Simulation summary

[DFT (PBE)] BaCaLuAsO6 (F-43m): volume = 13.2 Å³/atom
[PET-MAD-S 1.6 (machine-learned potential)] LiInPCl (P2/m), at 3 GPa: volume = 19.4 Å³/atom